First-principles data

HSE06 run on In2S4Se (#87) finished: calculated band gap = 2.75 eV
GGA-PBEsol run on Cu4Mg2TiSnS2Te6 (Cm) finished: calculated band gap = 0.40 eV
rVV10 run on As2S2Se (P21/c) (remark: doubtful: it relaxed to a cell whose proportions differ from the given one's by over 8%) finished: calculated band gap = 0.91 eV; vs lab value: As2S2Se (amorphous): optical gap = 1.79 eV (298 K, photon energy where absorption coefficient is about 8 cm-1, optical transmission)
r2SCAN+D3(BJ) run on In2HfO5 (indium hafnium oxide) (#63), (001) slab, 16.1 Å film finished: calculated band gap = 2.69 eV
HSE06 run on ClO3SeTb (#62), (010) slab, 7.0 Å film finished: calculated band gap = 5.82 eV
SG4 run on NH4At (P-43m), (110) surface, 9.2 Å film finished: calculated band gap = 2.34 eV
HISS run on SrAgCu2Sb2 (P-3m1), (10-10) surface, 11.4 Å film finished: calculated band gap = 0.00 eV
HSE06 run on TiTa2NbC4 (titanium tantalum niobium carbide) (#123), (110) slab, 6.6 Å film finished: calculated band gap = 0.00 eV
sX-LDA run on Al3GaSb2As2 (Amm2) finished: calculated band gap = 0.85 eV
vdW-DF3-opt1 run on HgS2SeZn2 (#160), (11-20) slab, 5.9 Å film finished: calculated band gap = 1.66 eV
PBEsol+DMFT run on intermetallic NbNi2Al (#123), (110) slab, 9.8 Å film finished: calculated band gap = 0.00 eV; vs lab value: bulk NbNi2Al (Heusler, Fm-3m): band gap = 0 eV (a metal, no gap)
HISS run on SrAuP (strontium gold phosphide) (#198) finished: calculated band gap = 1.33 eV
HSE06 run on ClCsF2 (#58), (010) slab, 7.6 Å film finished: calculated band gap = 5.99 eV
HISS run on In3Sn (I4/mmm), (100) surface, 4.7 Å film finished: calculated band gap = 0.00 eV
r2SCAN+rVV10 run on RbSb (rubidium antimonide) (#19) finished: calculated band gap = 0.79 eV; vs lab value: band gap = 0.88 eV
HSEsol run on Mg4Cu2Zn (R-3m), (0001) surface, 14.1 Å film finished: calculated band gap = 0.00 eV
HSE06 run on Ge3S2Se3Sn2 (#8), (010) slab, 5.9 Å film finished: calculated band gap = 0.84 eV
HSE06 run on intermetallic LaGaAl3 (#107), (100) slab, 4.3 Å film finished: calculated band gap = 0.00 eV
HSE06 run on AuSnInSe3 (gold tin indium selenide) (#63) finished: calculated band gap = 0.99 eV
r2SCAN+SOC run on ZrMoSi (zirconium molybdenum silicide) (#62), (010) slab, 7.0 Å film finished: calculated band gap = 0.00 eV
LDA run on Cu3NiSe3Te (#160) finished: calculated band gap = 0.00 eV
HSE06 run on La3AuAl3Si2 (lanthanum gold aluminum silicide) (#189) finished: calculated band gap = 0.00 eV
HSE06 run on Ni5Ge (nickel germanide), (100) slab, about 11 Å thick finished: calculated band gap = 0.00 eV
LDA run on W2MoS4Te2 (Cm), sheet, 2 layers finished: calculated band gap = 0.49 eV